Calculated properties

At the DD-PBE0 on HSE06 geometries level, a zirconium interstitial defect (Zrᵢ) in Si (charge 0, spin 1, about C3v symmetry, nucleus: Si with 4 Si at 2.35 to 2.36 Å, 5.96 Å from the atom with the most spin, mean of 6 alike) (remark: the ground state is unsure; not fully relaxed) shows a spin density integrated over the atom's Voronoi cell of 0.008 electrons.